We ran r²SCAN+U on Br5 Ce1 Tl2 (Pnma) and found that its magnetic moment per atom is 0.12 Bohr magnetons per atom.